| formula | space group | system | theory | specific surface energy [J m⁻²] |
|---|---|---|---|---|
| tetragonal lanthanum nickel germanide LaNi$_2$Ge$_2$ | I4/mmm | (100)-oriented surface, 4.2 Å slab | PET-OMat-S (machine-learned potential) | 1.10 |